Computed values

Calculations on a two-dimensional (2D) nanosheet of MoO6W (biaxially strained in plane by +1.6%) with DFT (LDA) yield a calculated E_gap of 1.55 eV.

In experiments on Si0.8Ge0.2 (alloy, amorphous), the optical gap is 1.62 eV (film, hydrogenated (a-Si1-xGex:H), glow discharge). With hybrid DFT (HSE06), we obtain for GeSi4 (I4_1/amd, tetragonal) a calculated E_gap of 1.01 eV.

With DFT (r2SCAN), we obtain for MnTa5 (Cmmm, orthorhombic) ((001) plane strained biaxially by -1.5%) a DOS near E_F (about ±0.2 eV) of 0.940 states/eV per atom, an E(ε) − E(0) of 7.098 meV atom⁻¹ and a mean biaxial stress (tension positive) of -4.672 GPa.

With DFT (r2SCAN), we obtain for PdSSr (I4_1md, tetragonal) an E_f of -1.38 eV per atom.

Calculations on BeCd4MgSe4Te2 (Pmm2, orthorhombic) (under an applied pressure of 3 GPa) with DFT (PBEsol) yield a K_0 of 63 GPa.

With revTPSS, we obtain for AtI3Si (Pmn2_1, orthorhombic) (under an applied pressure of 2 GPa) a CBM effective mass of 0.68 m0.

With SevenNet-0 (machine-learned potential), we obtain for Co3Ge4Ni (C2/m, monoclinic) a K_0 of 128 GPa.

Calculations on ScTiMn2Cu8Ga4 (I4/mmm) with PET-OMat-S (machine-learned potential) yield a K_0 of 117 GPa.